Calculated properties

| crystal | system | theory | eQV_zz/h at the ¹⁷O nucleus [MHz] | Voronoi spin population of the atom [electrons] |
|---|---|---|---|---|
| argutite (GeO2) | pair made of nitrogen substituting for oxygen and nitrogen substituting for oxygen (NO–NO), charge -1, spin 1/2, about C1 symmetry, nucleus: O with 3 Ge at 1.87 to 1.93 Å, 2.68 Å from the atom with the most spin | r2SCAN on HSE06 geometries | 7.58 | 0.020 |